Computed values

Q: What does r²SCAN+rVV10 give for the reaction Hf-O + CH3OH → Hf-OCH3 + H-O of one molecule with one Hf-O bond in vitreous HfO<sub>2</sub> (at one 1.92 Å bond picked for a low transition state, with the attacked Hf bonded to 7 O, and the leaving O to 2 Hf at an angle of 113° to the bond, in the product) (remark: a learned potential made the glass; other bonds change too; the molecule falls apart with no barrier; the attacked bond doesn't fully break)?
A: The distance between the attacked Hf and the leaving O is 2.07 Å, the Hf–O_mol distance at the attacked Hf is 2.18 Å, the d(O_molecule–H_transferred) is 2.11 Å and the leaving O–transferred H separation is 0.97 Å.

Task: estimate the ωB97M-V/SMD//B3LYP-D4 with 12 explicit outer waters result for the aqueous equilibrium [In(SO4)(H2O)5]⁺ + SO4²⁻ ⇌ [In(SO4)2(H2O)4]⁻ + H2O (ligand, in any protonation state: sulfate) (remark: this method missed its lab check; the method's mean absolute error on like measurements is 1.8 log units).
Answer: binding constant expressed as log10 K at 25 °C 0.5 and standard reaction free energy ΔG° at 25 °C -2.8 kJ mol⁻¹

Task: estimate the rev-vdW-DF2//r²SCAN+rVV10 result for the ligand transfer F* + HCOOH → HCOO* + HF, which hands HCOO to a top Al atom (originally bonded to 3 O and 3 F) on fluorinated α-Al2O3(0001), with 15.3 F per nm² (1.37 nm² cell) (remark: not checked against measurements).
Answer: adsorption energy of the reactant in the initial state, negative when bound -0.21 eV

Task: estimate the PBEsol (partly with r²SCAN force constants) + T-matrix and Boltzmann transport result for Mn<sub>i</sub> in 4H-silicon carbide (4H polytype, charge +1, no free-carrier scattering, 1e20 defects/cm³, averaged over directions) (remark: the same calculation in r2SCAN missed its lab check on dopants that give free carriers; the defect's scattering is probably a little low).
Answer: lattice thermal conductivity at room temperature with a boundary scattering length of 20 nm 24.0 W/m·K, lattice thermal conductivity at room temperature with a boundary scattering length of 100 nm 52.0 W/m·K and lattice thermal conductivity at room temperature with a boundary scattering length of 1000 nm 104 W/m·K

Q: What does rev-vdW-DF2 give for Ti(CH3NCH2)(N(CH3)2)Cl2 adsorbed on Si/Ti-terminated C54-TiSi2(131) (axes a < b < c)?
A: The d<sub>max</sub>(Ti-N) within the adsorbate is 2.21 Å, the d<sub>max</sub>(C-N) within the adsorbate is 1.48 Å and the d<sub>max</sub>(Ti-Cl) within the adsorbate is 2.45 Å.

Q: What does r2SCAN meta-GGA give for hydrogen diffusing interstitially in gallium nitride (path: the lowest for long-range travel within one plane, charge +1) (remark: not checked against measurements)?
A: The migration energy barrier is 1.01 eV.

Q: What does r²SCAN on r²SCAN+rVV10 geometries give for the reaction Si-O + H2O → Si-OH + H-O of one molecule with one Si-O bond in vitreous MgSiO<sub>3</sub> (lowest found in a search over such bonds) (remark: the same calculation in r2SCAN+rVV10 missed its lab check on reaction energies; a learned potential made the glass; the search is unsure in glasses with a metal)?
A: The ΔE<sub>rxn</sub> (vs. free molecule + empty glass, negative = favourable) is -0.75 eV.

Q: What does ωB97X-D3(BJ) give for the transition state of the gas-phase oxygen transfer Ir(acac)(CO)2 + N2O → IrO(acac)(CO)2 + N2 (singlet path, step 1 of 2; acac: acetylacetonate)?
A: The N-O internuclear distance for the bond broken in going from reactants to products is 1.62 Å, the MBO of the N–O bond that breaks in the reaction is 0.58, the Ir–O separation for the bond created by the reaction is 2.19 Å and the Mayer bond order of the Ir–O bond formed in the reaction is 0.53.

Task: estimate the HISS result for S on N's site in β-Si3N4 [P63/m] (on the N site with 3 Si neighbours at a mean 1.74 Å, net spin 0 μB at charge -1 and 1 μB at charge -2, in a metastable form at charge -1) (remark: it has rearranged away from the named sites; one charge is never the lowest (negative U); such values missed their lab check).
Answer: vertical photoluminescence energy for electron capture at charge -1 0.28 eV, vertical optical ionization energy, electron to the conduction band, initial charge state -2 2.88 eV, vertical emission energy for radiative hole capture at charge state -2 3.75 eV and vertical photoionisation energy for hole release from charge state -1 6.35 eV

Q: What does r²SCAN ΔSCF on r²SCAN+rVV10 geometries give for a C atom (in C4H13N2Zr; bonded to 3 H and N; C-N 1.44 Å) of the adsorbed product of the step O-Zr(NMe2)3* → O-ZrH(NMe2)2* + MeN=CH2 (earlier: Zr(NMe2)4 binds at O-H and loses NMe2 as HNMe2) on α-cristobalite SiO2(101) with 4.9 single silanols per nm² (coverage 0.61 per nm²) (remark: not checked against measurements; the product may have lower forms)?
A: The core-level shift (CLS) of C 1s relative to C with 3 H and one N as bonded neighbours in the isolated Zr(NMe2)4 molecule is 0.46 eV, the initial-state contribution to the C 1s core-level shift relative to C bonded to 3 H and N in gas-phase Zr(NMe2)4 is 0.98 eV and the final-state (screening) part of the C 1s shift (relative to C bonded to 3 H and N in gaseous Zr(NMe2)4) is -0.52 eV.

Task: estimate the RPBE result for Co cluster with 4 atoms on Ru(0001) (lowest form found, unreacted with the surface) (remark: the same calculation in r2SCAN+rVV10 missed its lab check).
Answer: average adatom–adatom binding energy per atom of the cluster, isolated-adatom reference (positive = attractive) 0.26 eV, binding energy of one atom to the rest of the adsorbed cluster, relative to an isolated adatom (positive if bound) 0.27 eV, E<sub>f</sub>/atom, referenced to the bulk metal 0.55 eV, E<sub>b</sub> = (E<sub>slab</sub> + n E<sub>atom</sub> − E<sub>cluster</sub>/slab)/n 3.80 eV and energy to split into supported clusters of 2 and 2 atoms 0.77 eV

Q: What does GGA-PBEsol give for wurtzite AlN with La on 33.3% of the cation sites ((0001) film at +1% biaxial strain, one quasi-random Al32La16N48 cell, single domain) (remark: not checked against measurements)?
A: The stiffness tensor element c<sub>11</sub> is 182 GPa, the stiffness tensor element c<sub>12</sub> is 102 GPa, the stiffness tensor element c<sub>13</sub> is 99 GPa, the stiffness tensor element c<sub>33</sub> is 217 GPa and the stiffness tensor element c<sub>44</sub> is 43 GPa.